According to r²SCAN, NbRh2Pt (P4/mmm) has a lattice constant a of 3.930 Å and a lattice constant c of 3.836 Å.